{"formula": "Pd₄Cu₃As", "sg": "I4/mmm, No. 139", "case": "neutral point defect V(Cu) (next to 4 As, 2 Cu and 8 Pd), 32-atom simulation cell, with respect to the elemental phases", "xc": "PET-OMat-S (machine-learned potential)", "E_f [eV]": 0.33}
{"formula": "Y2TaNbSi2", "sg": "P-4m2", "case": "neutral Nb interstitial, 24-atom cell, from the pure elements", "xc": "SevenNet-l3i5 (machine-learned potential)", "E_f [eV]": 3.55}
{"formula": "TiTaCo4Pt2", "sg": "Pmm2", "case": "neutral Ti-on-Ta antisite, 32-atom cell, from the pure elements", "xc": "PBEsol", "E_f [eV]": -0.57}
{"formula": "Pt₅PdSe₁₂", "sg": "C2/m, No. 12", "case": "neutral point defect Ptᵢ, 36-atom simulation cell, with respect to the elemental phases", "xc": "rVV10", "E_f [eV]": 1.17}
{"formula": "Zr₃TiAs₄", "sg": "P3m1, No. 156", "case": "neutral point defect V(As) (site 1 of 4), 32-atom simulation cell, with respect to the elemental phases", "xc": "r2SCAN", "E_f [eV]": 3.75}
{"formula": "FrInO₂", "sg": "I-42d, No. 122", "case": "neutral point defect V(In), 32-atom simulation cell, with respect to the elemental phases", "xc": "r2SCAN+D3(BJ)", "remark": "doubtful: it includes the strain energy of another functional's geometry", "E_f [eV]": 8.52}
{"formula": "In₂Al₆P₅As₃", "sg": "P3m1, No. 156", "case": "neutral point defect V(P) (site 3 of 5), 48-atom simulation cell, with respect to the elemental phases", "xc": "r2SCAN+rVV10", "remark": "doubtful", "E_f [eV]": 2.87}
{"formula": "WMoSe4", "sg": "P-6m2", "case": "neutral F interstitial, 24-atom cell, from the pure elements", "xc": "LDA", "remark": "doubtful: it includes the strain energy of another functional's geometry", "E_f [eV]": -0.71}
{"formula": "ScPdZn₄", "sg": "F-43m, No. 216", "case": "neutral point defect Sc(Zn), 24-atom simulation cell, with respect to the elemental phases", "xc": "HSE06", "remark": "doubtful: it includes the strain energy of another functional's geometry", "E_f [eV]": 1.26}
{"formula": "BaCaZn₂Ge₂", "sg": "P-3m1, No. 164", "case": "neutral point defect V(Zn), 24-atom simulation cell, with respect to the elemental phases", "xc": "LDA", "remark": "doubtful: it includes the strain energy of another functional's geometry", "E_f [eV]": 1.28}
{"formula": "Hf2Ru6C", "sg": "Fm-3m", "case": "neutral Ru-on-Hf antisite, 36-atom cell, from the pure elements", "xc": "r2SCAN+SOC", "E_f [eV]": 2.03}
{"formula": "VPtS₄", "sg": "C2/m, No. 12", "case": "neutral point defect S(Pt), 36-atom simulation cell, with respect to the elemental phases", "xc": "HSE06+D3(BJ)", "remark": "doubtful: it includes the strain energy of another functional's geometry", "E_f [eV]": 2.00}
{"formula": "Ni₃Cu₃S₈", "sg": "R-3m, No. 166", "case": "neutral point defect Niᵢ, 28-atom simulation cell, with respect to the elemental phases", "xc": "PBEsol", "E_f [eV]": -0.11}
{"formula": "NbW₃S₇Te", "sg": "P3m1, No. 156", "case": "neutral point defect V(S) (site 1 of 7), 36-atom simulation cell, with respect to the elemental phases", "xc": "HSE06+D3(BJ)", "remark": "doubtful: it includes the strain energy of another functional's geometry", "E_f [eV]": 4.37}
{"formula": "La₂Pd₃TiGe₄", "sg": "P-4m2, No. 115", "case": "neutral point defect V(Pd) (4-fold site), 30-atom simulation cell, with respect to the elemental phases", "xc": "PBEsol", "E_f [eV]": 2.88}
{"formula": "tetragonal GeP", "sg": "I4mm", "case": "neutral H interstitial, 32-atom cell, P-rich", "xc": "HSE06", "remark": "doubtful: it includes the strain energy of another functional's geometry", "E_f [eV]": 0.98}